B3 zinc(II) oxide ((111) plane strained biaxially by -2%) was studied in Tersoff (force field), where its lowest q = 0 optical phonon frequency ν_opt (minus sign if imaginary) equals 666.4 cm⁻¹.
Within PET-OMat-S (machine-learned potential), β-molybdenum disilicide (space group P6_222) ((0001) biaxial strain, ε∥ = +3%, ε⊥ = 0) is found to have a lowest q = 0 optical phonon frequency ν_opt (minus sign if imaginary) of 173.1 cm⁻¹.
LaYTi2O6 (space group P-3m1) was studied in MACE-MPA-0 (machine-learned potential), where its lowest q = 0 optical phonon frequency ν_opt (minus sign if imaginary) equals 60.50 cm⁻¹.
Within PET-OMat-S (machine-learned potential), NaGeI3 (space group P2_1/m) is found to have a lowest q = 0 optical phonon frequency ν_opt (minus sign if imaginary) of 17.91 cm⁻¹.
Within MACE-MPA-0 (machine-learned potential), Hg4TeSSe2 (space group Pm) is found to have a lowest q = 0 optical phonon frequency ν_opt (minus sign if imaginary) of 14.13 cm⁻¹.
Within DFT (PBEsol), Ca3AsSb (space group Pm-3m) (-2.4% [110] uniaxial strain) is found to have a lowest q = 0 optical phonon frequency ν_opt (minus sign if imaginary) of -64.06 cm⁻¹.
wurtzite gallium(III) arsenide (space group P6_3mc) (+1.5% [0001] uniaxial strain) was studied in GFN1-xTB (tight binding), where its lowest q = 0 optical phonon frequency ν_opt (minus sign if imaginary) equals 48.67 cm⁻¹.
HfLu (space group P-6m2) was studied in DFT (PBE), where its lowest q = 0 optical phonon frequency ν_opt (minus sign if imaginary) equals 74.33 cm⁻¹.
Within DFT (r2SCAN), Cd2SbVAs4 (space group Pmm2) is found to have a lowest q = 0 optical phonon frequency ν_opt (minus sign if imaginary) of 41.25 cm⁻¹.
Within MACE-MPA-0 (machine-learned potential), zinc-blende CdTe (space group F-43m) (+1.6% uniaxial strain along [001], other dimensions held) is found to have a lowest q = 0 optical phonon frequency ν_opt (minus sign if imaginary) of 119.5 cm⁻¹.
GaBNP (space group P-6m2) ((0001) plane strained biaxially by +1%) was studied in PBE+D3(BJ), where its lowest q = 0 optical phonon frequency ν_opt (minus sign if imaginary) equals 22.60 cm⁻¹.
Within PET-OMat-S (machine-learned potential), SiGe (space group R-3m) (+3% biaxial strain in the (10-10) plane) is found to have a lowest q = 0 optical phonon frequency ν_opt (minus sign if imaginary) of 88.45 cm⁻¹.